Simulation summary

surface step CH$_{2}$C(CH$_{2}$)CH$_{2}$O* + O* → CH$_{2}$C(CH$_{2}$)CHO* + OH* on the (0001) face of ruthenium by rev-vdW-DF2 (remark: this method missed its lab check) -> activation barrier from the separately adsorbed reactants 1.56 eV
surface step Rh(CH$_{2}$CHCH$_{2}$)$_{3}$* + O* → Rh(CH$_{2}$CHCH$_{2}$)$_{2}$(CH$_{2}$CHCH)* + OH* on an Rh(111) slab carrying 5.1 preadsorbed O atoms per nm², 1.57 nm² cell by optB88-vdW//rev-vdW-DF2 (remark: the same calculation in rev-vdW-DF2 missed its lab check on clean surfaces' barriers) -> activation barrier from the separately adsorbed reactants 0.69 eV
surface step CHCHCHCHCCH* + O* → CHCCHCHCCH* + OH* on the (111) face of molybdenum by rev-vdW-DF2 (remark: this method missed its lab check) -> activation barrier from the separately adsorbed reactants 1.30 eV
reaction Ir(hfac)(CO)2* + O* → Ir(CF3C(O)CC(CF3)O)(CO)2* + OH* on Ir(211), hfac: hexafluoroacetylacetonate by optB88-vdW//rev-vdW-DF2 (remark: the same calculation in rev-vdW-DF2 missed its lab check) -> activation barrier from the separately adsorbed reactants 2.23 eV
surface reaction Ti(C$_{2}$H$_{5}$)F$_{3}$* + H* → TiF$_{3}$* + C$_{2}$H$_{6}$* on the Al-terminated Al$_{3}$Ti(110) surface by r2SCAN+rVV10//rev-vdW-DF2 (remark: the same calculation in rev-vdW-DF2 missed its lab check) -> activation barrier from the separately adsorbed reactants 0.78 eV